compound	system	method	remark	result
interface between a-Al₀.₅Si₀.₅O₁.₂₇N₀.₃₂ and 4H-SiC	-	dielectric-dependent PBE0	a learned potential made the glass	computed insulator band gap 6.892 eV
NiAl(110) contact to 1L arsenene	-	r2SCAN+rVV10	the sheet didn't stay whole	ideal work of separation (unrelaxed) 1.357 J/m^2; interfacial spacing 2.338 Å; contact work function 4.905 eV; shift of the vacuum level caused by the 2D overlayer -0.643 eV
Sn_Si substitutional impurity at the TiSi(010)∥Si(110) interface	0.8×10¹⁴ per cm²	r²SCAN	the contact is strongly strained; an idealized interface; this method failed its lab check	ΔE_seg (bulk Si → interface) -0.69 eV; ΔE_seg (TiSi bulk → interface) -2.26 eV
Cr(110)/VNi₃(112) stack	-	r2SCAN+rVV10	-	interface separation energy 4.97 J/m^2; shortest interfacial contact distance 2.43 Å; contact potential -0.58 eV
ZnSnSb₂(100)/AgInTe₂(001) heterojunction, coincidence cell 2	-	r2SCAN+rVV10 with HSE06 band edges	not checked against measurements	valence band offset (ZnSnSb₂ relative to AgInTe₂) 0.27 eV; conduction band offset (ZnSnSb₂ relative to AgInTe₂) -0.16 eV
In₀.₁₂₅Al₀.₈₇₅As₀.₆₂₅P₀.₃₇₅/GaAsP (P fraction 0.0625) heterostructure on GaAs(001)	-	HSE06 with spin–orbit coupling	-	conduction band offset (GaAs₀.₉₃₇₅P₀.₀₆₂₅ relative to In₀.₁₂₅Al₀.₈₇₅As₀.₆₂₅P₀.₃₇₅) -0.006 eV; valence band offset (In₀.₁₂₅Al₀.₈₇₅As₀.₆₂₅P₀.₃₇₅ relative to GaAs₀.₉₃₇₅P₀.₀₆₂₅) -0.621 eV; computed energy gap of In₀.₁₂₅Al₀.₈₇₅As₀.₆₂₅P₀.₃₇₅ 1.982 eV; computed energy gap of GaAs₀.₉₃₇₅P₀.₀₆₂₅ 1.354 eV
ErAs(100)/PdCu₃(100) stack	-	r2SCAN+rVV10	-	interface separation energy 2.27 J/m^2; shortest interfacial contact distance 2.55 Å; contact potential -0.85 eV
ZnSe(110)/AlInAs₂(112) [zincblende (110)] stack, coincidence cell 2	-	r2SCAN+rVV10	-	interface separation work (W_sep) 1.33 J/m^2; shortest interfacial contact distance 2.41 Å; interface dipole 0.02 eV